Calculated properties

r²SCAN run on hexagonal NiSe finished: theoretical density = 7.08 g/cc, decomposition energy ΔEd (compound minus competing phases) = -13 meV atom⁻¹, cohesive energy of the solid = 3.94 eV per atom; vs observed: density 7.2 g/cm³ (hexagonal, 298 K); NiSe (phase not stated): cohesive energy 728 kJ/mol, or 3.77 eV per atom (heats of formation)
r2SCAN+rVV10 run on ordered Hf0.5Ti0.5 (space group P-6m2) finished: theoretical density = 9.52 g/cc, decomposition energy ΔEd (compound minus competing phases) = 64 meV atom⁻¹, cohesive energy of the solid = 5.74 eV per atom, total DOS at the Fermi energy = 0.74 per eV per atom